Simulation summary

crystal	method	remark	result
film of ScPd$_{3}$ on c-BN (001)	r2SCAN with HSE06 band edges	this method failed its lab check	n-SBH 3.37 eV; p-SBH 2.42 eV
film of ScAs on AlGaN$_{2}$ (10$\bar{1}$0)	r2SCAN with HSE06 band edges	this method failed its lab check	n-SBH 2.08 eV; p-SBH 2.11 eV
fluorite-structured CaF$_{2}$ (111)–AgMg (110) interface	r2SCAN+rVV10 with HSE06 band edges	-	n-SBH 2.30 eV
film of TiNi on diamond (110)	r2SCAN with HSE06 band edges	this method failed its lab check	n-SBH 4.26 eV; p-SBH 1.04 eV
P63/mmc PdTe(0001) on R-3m B6As(0001)	r2SCAN+rVV10 with HSE06 band edges	this method failed a lab check: a barrier's change between two metals on one substrate	n-SBH 1.59 eV; p-SBH 1.80 eV
YRh on GaSb(110)	r2SCAN with HSE06 band edges	this method failed its lab check	n-SBH 0.19 eV; p-SBH 0.35 eV
Sb on 6H-SiC(000-1)	r2SCAN with HSE06 band edges	this method failed its lab check	n-SBH 1.76 eV; p-SBH 1.15 eV
Ni on AlGaN2(10-10)	r2SCAN with HSE06 band edges	this method failed its lab check	n-SBH 2.19 eV; p-SBH 2.00 eV
film of ScGa on 3C-SiC (110)	r2SCAN with HSE06 band edges	this method failed its lab check	n-SBH 0.32 eV; p-SBH 1.90 eV
Pd (100)–ML WSSe (S side down) interface	r2SCAN+rVV10 with HSE06 band edges	this method failed a lab check: a barrier's change between two contacts, against spectra	n-SBH 0.917 eV; p-SBH 1.013 eV
film of ScNi$_{2}$Ga on GaN (0001)	r2SCAN with HSE06 band edges	this method failed its lab check	n-SBH 0.71 eV; p-SBH 2.44 eV
I41/amd Sn(110) on Imma SiB3(010)	r2SCAN+rVV10 with HSE06 band edges	this method failed a lab check: a barrier's change between two metals on one substrate	n-SBH 1.38 eV; p-SBH 0.81 eV
PdHg (101)/GeAsSe (001) Schottky contact	r2SCAN+rVV10 with HSE06 band edges	this method failed a lab check: a barrier's change between two metals on one substrate	n-SBH 0.66 eV; p-SBH 1.62 eV
lithium metasilicate-structured Li$_{2}$SiO$_{3}$ (100)–Co (0001) interface	r2SCAN+rVV10 with HSE06 band edges	-	n-SBH 3.44 eV
CoSi$_{2}$ (110)/Zn$_{2}$V$_{2}$O$_{7}$ (021) Schottky contact	r2SCAN+rVV10 with HSE06 band edges	this method failed a lab check: a barrier's change between two metals on one substrate	n-SBH 0.43 eV; p-SBH 3.02 eV
film of ErPt$_{3}$ on GaN (000$\bar{1}$)	r2SCAN with HSE06 band edges	this method failed its lab check; 4f levels left out	n-SBH 1.99 eV; p-SBH 1.17 eV
film of ScCu$_{2}$Ga on c-BN (110)	r2SCAN with HSE06 band edges	this method failed its lab check	n-SBH 2.67 eV; p-SBH 3.11 eV
Al-terminated γ-LiAlO2-structured LiAlO$_{2}$ (101)–Ni (001) interface	r2SCAN+rVV10 with HSE06 band edges	-	n-SBH 3.24 eV
YCu$_{5}$ (10$\bar{1}$0)/Sr$_{4}$P$_{2}$O (101) Schottky contact	r2SCAN+rVV10 with HSE06 band edges	this method failed a lab check: a barrier's change between two metals on one substrate	n-SBH 0.65 eV; p-SBH 1.26 eV
Ti (10$\bar{1}$1)–ML GeS interface	r2SCAN+rVV10 with HSE06 band edges	the sheet didn't stay whole; this method failed a lab check: a barrier's change between two contacts, against spectra	n-SBH 1.22 eV; p-SBH 1.18 eV
NiS (02$\bar{2}$1)/cubic ZnS (110) Schottky contact	r2SCAN+rVV10 with HSE06 band edges	this method failed a lab check: a barrier's change between two metals on one substrate	n-SBH 1.94 eV; p-SBH 1.46 eV
film of TiIr$_{3}$ on 3C-SiC (110)	r2SCAN with HSE06 band edges	this method failed its lab check	n-SBH 0.63 eV; p-SBH 1.59 eV
Hf$_{3}$AlN (010)/ZnPdF$_{6}$ (0001) Schottky contact	r2SCAN+rVV10 with HSE06 band edges	this method failed a lab check: a barrier's change between two metals on one substrate	n-SBH 0.29 eV; p-SBH 3.62 eV
NbSe$_{2}$–ML α-In$_{2}$Se$_{3}$ (tetrahedral In down) interface	r2SCAN+rVV10 with HSE06 band edges	this method failed a lab check: a barrier's change between two contacts, against spectra	n-SBH 1.312 eV; p-SBH 0.226 eV